{"compound": "bare Si(100), with buckled dimers (p(2×2))", "system": "Cl atom (in BCl2; bonded to B; one of 2 alike) of reacted BCl3 (split into BCl2 (on Si) and Cl (on Si)), coverage 0.85 per nm²", "method": "r2SCAN on r2SCAN+rVV10 geometries", "remark": "other products may be lower", "ground-state q_Bader(Cl) [e]": -0.69, "Bader charge on core-ionised Cl, counting the hole's positive charge [e]": 0.01, "Bader electron gain ΔN of the adsorbate in response to core ionization (overestimates the transferred charge)": 0.39, "spread of the Cl 2p3/2 initial-state shifts across like atoms (highest minus lowest) [eV]": 0.07}
{"compound": "amorphous InGaZnO₄ with a low mass density of 5.53 g cm⁻³", "system": "O atom (bonded to 2 In and 2 Ga at 1.83 to 2.46 Å), pristine, quenched model 2", "method": "r2SCAN with semicore states", "remark": "such values missed their lab check; a learned potential made the glass", "C_Q(¹⁷O) [MHz]": 3.58}
{"compound": "TiN(111) slab capped by a complete O plane in place of the next N plane, with one O–H bond per three capping O atoms", "system": "C atom (in C4HF5, which has no bond to the surface; bonded to 2 F and C; one of 2 alike) of reacted hexafluorobutadiene (split into C4HF5 (with H from the slab, with no bond to the surface) and HF (with H from the slab, with no bond to the surface)), surface concentration Γ = 1.08 nm⁻²", "method": "RPBE ΔSCF on r2SCAN+rVV10 geometries", "remark": "its lab check passed, but had no case like this; an idealized termination; other products may be lower; a charge-transfer final state, so the main line may lie higher", "binding energy of the C 1s photoemission line (zero at the Fermi level, calibrated using one measured line) [eV]": 288.41}
{"compound": "a-SiO₂ surface with OH coverage of 4.1 nm⁻²", "system": "etch step (*O)SiF3 + MeOH(g) → *OH + SiF3(OCH3)(g) (MeOH breaking the last Si-O back bond; once the site has reacted with 2 HF), at the Si atom initially coordinated to three F at 1.56, 1.57 and 1.57 Å and one O at 1.60 Å, breaking the 1.60 Å bond, 1.45 nm² supercell", "method": "transition-state theory on HSE06-D3(BJ)//r2SCAN+rVV10", "remark": "r2SCAN+rVV10 missed its lab check on barriers; one patch of a glass that a learned potential made; one site of one small amorphous model; the surface is metastable, as it has a lower form", "base-10 logarithm of the reaction rate in s⁻¹ per unoccupied site, starting from the gaseous reactant at 1 Torr and 25 °C": -7.8, "base-10 logarithm of the reaction rate in s⁻¹ per unoccupied site, starting from the gaseous reactant at 1 Torr and 250 °C": -4.0, "base-10 logarithm of the reaction rate in s⁻¹ per unoccupied site, starting from the gaseous reactant at 1 Torr and 600 °C": -1.8, "log₁₀[k(25 °C)/s⁻¹] for reaction from the adsorbed complex": -4.9, "log₁₀[k(250 °C)/s⁻¹] for reaction from the adsorbed complex": 3.0, "log₁₀[k(600 °C)/s⁻¹] for reaction from the adsorbed complex": 7.3}
{"compound": "Zr-doped wurtzite AlN with Zr on 12.5% of cation sites and charge-compensating vacancies on 4.17% of cation sites", "system": "zero stress, single Al₄₀Zr₆N₄₈ SQS, monodomain state", "method": "r²SCAN", "remark": "not checked against measurements", "piezoelectric tensor element e33 [C/m²]": 2.24, "piezoelectric tensor element e31 [C/m²]": -0.55, "piezoelectric tensor element e15 [C/m²]": -0.25, "e31,eff of a substrate-clamped thin film [C/m²]": -1.45}
{"compound": "InAs (F-43m) with Zn on 6.25% of the In sites (1.1×10²¹ cm⁻³)", "system": "periodic array of neutral dopants, at the undoped r2SCAN+rVV10 lattice, no spin-orbit coupling", "method": "HSE06 on r2SCAN geometries", "remark": "not checked against measurements", "ΔE_V on doping (host-core aligned) [eV]": 0.108, "Bloch character retained by the valence band edge [%]": 99, "Zn character of the VBM [%]": 2.0, "change in CBM energy due to doping, with the host atom cores as reference [eV]": 0.094, "Bloch spectral weight of the CB edge [%]": 100, "Zn contribution to the conduction band minimum [%]": 2.7}
{"compound": "a-InGaZnO (In:Ga:Zn = 1:1:2) with one O atom replaced by N", "system": "at an O position whose bonds measured 1.80 and 1.88 Å to Ga and 1.96 Å to Zn before the defect was introduced", "method": "HISS", "remark": "a learned potential made the glass; not checked against measurements, and a related check on crystals missed; one site in one model", "charge-state transition level (+/-) under the CBM [eV]": 1.69, "charge-state transition level (+/-) referenced to the VBM [eV]": 1.78}
{"compound": "Ir(211) surface reaction cyclo[CH₂CH₂CH₂CHCH₂CH₂CHCH]* → 1,5-cyclooctadiene* + H*", "system": "cod: 1,5-cyclooctadiene", "method": "rev-vdW-DF2", "remark": "not checked against measurements", "ΔE_r (each adsorbed species calculated separately) [eV]": -0.74}
{"compound": "amorphous In-Ga-Zn oxide (In:Ga:Zn = 5:1:6)", "system": "H atom (nearest O at 0.972 and 2.65 Å; its O has Zn at 2.05 Å (which has 4 O), In at 2.30 Å (5 O), In at 2.33 Å (5 O)) at an O vacancy holding two H (charge +1; as one H on metal and a hydroxyl; the missing O was bonded to 2 In and 1 Ga; nearest metals Ga at 1.9 Å, In at 2.4 Å, In at 2.5 Å, Zn at 3.2 Å and Zn at 3.7 Å)", "method": "r²SCAN", "remark": "not checked against measurements; a learned potential made the glass; this form is never the stable one in HSE06", "isotropic part of the ¹H hyperfine tensor [MHz]": -16.1, "smallest-magnitude eigenvalue of the ¹H hyperfine matrix [MHz]": 8.5, "A_mid(¹H) (hyperfine principal value of intermediate magnitude) [MHz]": -25.3, "¹H hyperfine coupling tensor principal component (largest in magnitude) [MHz]": -31.4}
{"compound": "HfZrO₄", "space_group": "Pc", "system": "Co_Hf, chemically ordered alloy, most stable configuration at every charge state", "method": "r²SCAN", "remark": "not checked against measurements", "V_rel (q = -2, E_F = VBM) [Å3]": 2.4, "relaxation volume ΔV_rel of the -2 charge state, Fermi energy at the conduction band edge [Å3]": -1.8}
{"compound": "CH₂OH* -> CHOH* + H* on δ-Ni₂Si(100) with Ni termination, in the b < a < c setting", "method": "harmonic transition-state theory on optB88-vdW//rev-vdW-DF2", "remark": "the same calculation in rev-vdW-DF2 missed its lab check on barriers", "decadic logarithm of the forward rate coefficient in s⁻¹ at 200 °C": 7.9, "decadic logarithm of the forward rate coefficient in s⁻¹ at 300 °C": 8.9, "decadic logarithm of the forward rate coefficient in s⁻¹ at 400 °C": 9.6, "log10(k_rev/s⁻¹) at 300 °C, per site at unit coverages": 10.2}
{"compound": "nitrogen substituting for oxygen in amorphous indium zinc oxide with In:Zn = 5:1", "system": "at an O position whose bonds measured 1.87 and 1.91 Å to Zn and 2.03 Å to In before the defect was introduced", "method": "DD-PBE0", "remark": "a learned potential made the glass; not checked against measurements, and a related check on crystals missed; one site in one model", "reaction energy for filling the oxygen vacancy with ½N₂ (charge state 0 → -1, Fermi level at the CBM, negative if favorable) [eV]": 1.52, "reaction energy for filling the oxygen vacancy with ½N₂ (charge state +2 → -1, Fermi level at the CBM, negative if favorable) [eV]": 1.34}
{"compound": "the reaction CHC(CH)N* → CHCCH* + N* on Mo(111)", "method": "optB88-vdW//rev-vdW-DF2", "remark": "not checked against measurements", "ΔE_r (each adsorbed species calculated separately) [eV]": -0.62}
{"compound": "clean GaP(001)-2×4 with mixed dimers", "system": "neutral C atom on P's site, 2.36 nm² cell", "method": "HSE06-D3(BJ)//r2SCAN+rVV10", "remark": "r2SCAN+rVV10 missed its lab check; includes a rearrangement of the surface; its electronic state is in doubt", "segregation energy from the seventh atomic layer to the top atomic layer (negative if favourable) [eV]": 0.39}
{"compound": "HfO2", "space_group": "Pca21", "system": "Si on Hf's site, charge -1, spin 1/2, about C1 symmetry, nucleus: Si with 3 O at 1.68 to 1.71 Å, part of the defect and with the most spin", "method": "HSE06", "remark": "the electron may be partly the host's own", "spin density integrated over the atom's Voronoi cell [electrons]": 0.601, "N_s↑ − N_s↓ in the atom's PAW sphere [electrons]": 0.189, "integrated p spin density inside the atomic PAW sphere [electrons]": 0.169, "d-projected spin magnetization within the atom's PAW sphere [electrons]": 0.007}
{"compound": "HF-aided breaking of the Si-Cl bond of SiH₃-Cl by H2O under aqueous conditions", "system": "3 extra explicit H2O, [etchant] = 1 M, associative pathway", "method": "ωB97M-V/SMD//B3LYP-D4", "remark": "this method missed its lab check; no saddle was found, so a constrained structure stands in for it", "electronic energy of the first transition state (Si-O bond formation) relative to the separated reactants [kJ/mol]": -14.8}
{"compound": "4H-SiC", "space_group": "P63mc", "system": "interstitial Ta", "method": "DD-RSH-CAM", "remark": "a lower state may be missing; this method missed its lab check on levels", "emission FWHM at 300 K for hole capture in charge state +1 [eV]": 0.41}
{"compound": "amorphous Ga-Zn oxide (Ga:Zn = 1:5)", "system": "Zn atom (neighbours O at 1.91, 1.98 and 2.05 Å; nearest metal Zn at 2.81 Å; 2.03 Å from the defect) with the most spin in its sphere at an O vacancy holding one H (charge 0; as H on metal; the missing O was bonded to 5 Zn; nearest metals Zn at 2.0 Å, Zn at 2.2 Å, Zn at 2.2 Å, Zn at 2.4 Å and Zn at 2.4 Å)", "method": "r²SCAN", "remark": "a learned potential made the glass; it may ionize in a larger cell; this form is never the stable one in HSE06", "N_s↑ − N_s↓ in the atom's PAW sphere [electrons]": 0.072, "p component of the local spin magnetization in the PAW sphere [electrons]": 0.055, "local d spin magnetization in the PAW sphere [electrons]": 0.006}
{"compound": "clean (100) face of TiN versus amorphous Si₃N₄ carrying 4.3 NH₂ and 4.3 NH groups per square nanometer", "system": "initial uptake of bis(cyclopentadienyl)ruthenium after the inhibitor ethanol (100 Pa; a full layer wherever it stays), precursor partial pressure 10 Pa", "method": "transition-state theory on r2SCAN+rVV10 (no better than guessing on published processes)", "remark": "this method missed its lab check on sticking probabilities; first steps on ideal surfaces, not a film's selectivity; one patch of a glass that a learned potential made; the slab has a lower form; this approach missed its lab check on selectivity; uptake on Si3N4 is rough; uptake on TiN(100) may be too low", "decimal log of the ratio of uptake rates on TiN(100) and on Si₃N₄ at 150 °C": -8.0, "decimal log of the ratio of uptake rates on TiN(100) and on Si₃N₄ at 250 °C": -6.3, "decimal log of the ratio of uptake rates on TiN(100) and on Si₃N₄ at 350 °C": -5.1}
{"compound": "supported Rh_4 cluster on bare MgO(100)", "system": "best structure from the search, no reaction with the substrate", "method": "rev-vdW-DF2", "remark": "the same calculation in r2SCAN+rVV10 missed its lab check", "−E_form per atom of the adsorbed cluster, relative to isolated adatoms (positive = stable) [eV]": 1.75, "detachment energy of one atom to an isolated adatom [eV]": 2.69, "E_f/atom, referenced to the bulk metal [eV]": 2.64, "average binding energy per atom of the supported cluster, free-atom reference (positive = bound) [eV]": 3.47, "energy cost of dividing into two surface-bound clusters with 2 and 2 atoms [eV]": 3.30}
{"compound": "Pca2₁ HfO₂ with 12.5% Lu on cation sites, compensated by vacancies on 3.12% of O sites", "system": "σ = 0, single SQS configuration, Hf₂₈Lu₄O₆₂", "method": "r2SCAN+rVV10", "mean Bader net atomic charge on lutetium [e]": 2.22, "mean Bader net atomic charge on hafnium [e]": 2.72, "mean Bader net atomic charge on oxygen [e]": -1.37}
{"compound": "step in which adsorbed CH₃NC(CH₃)NC and adsorbed O react to give adsorbed CH₂NC(CH₃)NC and adsorbed OH on Ru(0001)", "method": "rev-vdW-DF2", "remark": "this method missed its lab check", "energy barrier measured from the isolated adsorbed reactants [eV]": 1.34}
{"compound": "a-Al₂O₃ with a surface OH coverage of 7.2 per nm²", "system": "reaction [C4H9O3P]H* + Hf(NMe2)4 → [C4H9O3P]Hf(NMe2)3* + HNMe2 (Hf(NMe2)4 = tetrakis(dimethylamido)hafnium) at a full inhibitor layer of butylphosphonic acid (bound by BuPO3H2 + OH* → PC4H10O3* + H2O; 5.4 per nm²), at a gas pressure of 10 Pa, in a 1.11 nm² simulation cell", "method": "transition-state theory on optB88-vdW//r2SCAN+rVV10", "remark": "not checked against measurements; a chelated product may be lower; a product has no bond to the surface, and might desorb; one patch of a glass that a learned potential made; other bonds change too; the reference layer relaxed to a lower form; the slab has a lower form; with estimated vibrations", "Arrhenius activation energy of the gaseous product's desorption step, 250 °C [eV]": 0.61, "log10 k in s⁻¹ for the product desorption step at 250 °C": 11.0}
{"compound": "In₂O₃ (Ia-3) doped on O sites at an atomic ratio H/(H + O) = 4.17% (1.9×10²¹ cm⁻³)", "system": "non-SOC calculation, ordered array of neutral impurities, host at its undoped r2SCAN lattice constants", "method": "r²SCAN", "remark": "not checked against measurements", "ΔE_V on doping (host-core aligned) [eV]": -0.048, "Bloch character retained by the valence band edge [%]": 94, "H character of the VBM [%]": 0.3, "change in CBM energy due to doping, with the host atom cores as reference [eV]": 0.446, "Bloch spectral weight of the CB edge [%]": 84, "H contribution to the conduction band minimum [%]": 5.5}
{"compound": "a-C:H with 36 at.% H (modeled as C₉₆H₅₄)", "system": "one triplet O2 molecule, site of lowest insertion energy in one supercell, nearest atom of the unperturbed glass 2.33 Å from its center, tightest contact O–H 2.41 Å", "method": "rev-vdW-DF2 on r2SCAN+rVV10 geometries", "remark": "not checked against measurements; the glass is a bond-switching model; the search can miss sites where the gas takes an electron or reacts", "incorporation energy E_inc (free-gas reference, negative means bound) [eV]": -0.23}
{"compound": "amorphous In-Ga-Zn oxide (In:Ga:Zn = 4:1:1)", "system": "In atom (bonded to 5 O at 2.10 to 2.13 Å), defect-free, quenched sample 2", "method": "r2SCAN with semicore states", "remark": "such values missed their lab check, which had only other elements; a learned potential made the glass", "¹¹⁵In C_Q [MHz]": -148}
{"compound": "splitting of adsorbed CH₃CH₂CH₂ into adsorbed CH₃CHCH₂ and one hydrogen adatom on the nitrogen-terminated (10-11) plane of epsilon-phase TaN", "method": "rev-vdW-DF2", "remark": "this method missed its lab check", "forward barrier E_a,fwd, referenced to the adsorbed reactant [eV]": 0.29}
{"compound": "dissociative attachment of a free electron to SiBr₂I (gas phase, products SiBr₂⁻ and I)", "method": "CCSD(T)//ωB97X-D3(BJ)", "remark": "not checked against measurements", "minimum energy thermochemically required for the reaction at 0 K [eV]": -0.10}
{"compound": "Si₀.₅Ge₀.₅(100) with each Si–Ge dimer capped by OH at Si and H at Ge, alternating sides along the row", "system": "etch step (*Ge)(*GeH)(*Si)Si(OH) + H2O(g) + H2O(g) → (*Ge)(*Si)Si(OH)2 + *GeH2 + H2O(g) (H2O breaking the Si-Ge dimer bond, with a second H2O as the proton's relay), silicon atom with starting bonds of 1.66 Å to oxygen, 2.36 Å to silicon and 2.40 and 2.46 Å to germanium, losing the 2.46 Å bond, 1.22 nm² simulation cell", "method": "transition-state theory on rev-vdW-DF2//r2SCAN+rVV10", "remark": "r2SCAN+rVV10 missed its lab check on barriers; a higher saddle may lie on the way; one random arrangement of the alloy", "log₁₀[k(25 °C)/s⁻¹] for reaction from the adsorbed complex": -4.6, "log₁₀[k(250 °C)/s⁻¹] for reaction from the adsorbed complex": 1.9, "log₁₀[k(600 °C)/s⁻¹] for reaction from the adsorbed complex": 5.2}
{"compound": "reaction Ru(PF3)* → Ru* + PF3* on Ru/Si-terminated CsCl-type RuSi(110)", "method": "harmonic transition-state theory on r2SCAN+rVV10//rev-vdW-DF2", "remark": "the same calculation in rev-vdW-DF2 missed its lab check on barriers; the saddle has no imaginary mode on a rigid slab; the surface itself rearranges; an earlier saddle may be higher", "decadic logarithm of the forward rate coefficient in s⁻¹ at 200 °C": 2.6, "decadic logarithm of the forward rate coefficient in s⁻¹ at 300 °C": 4.2, "decadic logarithm of the forward rate coefficient in s⁻¹ at 400 °C": 5.4, "log10(k_rev/s⁻¹) at 300 °C, per site at unit coverages": 3.7}
{"compound": "F-terminated β-Ga₂O₃(010) (11.6 F/nm²)", "system": "reaction Ga(PEt3)* + 3 F* → Ga vacancy + GaF3(PEt3)(g) at a top Ga atom (originally bonded to 3 F and 2 O), 1.37 nm² supercell", "method": "r2SCAN+rVV10", "remark": "not checked against measurements; the surface is metastable, as it has a lower form", "E_des(etch product) [eV]": 5.64}
{"compound": "clean (110) facet of W", "system": "reaction [C2H5S]* + HfCl4 → Cl* + [C2H5S]HfCl3* at a full inhibitor layer of diethyl sulfide (bound by Et2S → C2H5S* + C2H5*; 2.7 per nm²), surface cell area 1.48 nm²", "method": "r2SCAN+rVV10", "remark": "an unconfirmed saddle", "transition-state Hf–S distance (reacting atoms) [Å]": 2.58, "transition-state Hf–Cl distance (reacting atoms) [Å]": 3.04, "transition-state Cl–W distance (reacting atoms) [Å]": 2.45}